AlN, titanium-for-aluminum substitution next to a lithium-for-aluminum substitution (Ti_Al–Li_Al), charge +1, spin 1, about C1 symmetry, nucleus: N with 3 Al at 1.89 to 1.90 Å and 1 Li at 2.28 Å, 3.45 Å from the atom with the most spin; HSE06 (remark: the ground state is unsure); nitrogen-14 hyperfine interaction tensor eigenvalue closest to zero: -6.65 MHz; nitrogen-14 hyperfine interaction tensor eigenvalue with the middle absolute value: -7.04 MHz; largest-magnitude principal component of the nitrogen-14 hyperfine interaction: 44.4 MHz; part of the ¹⁴N hyperfine constant a_iso due to core-electron spin polarization: -17.0 MHz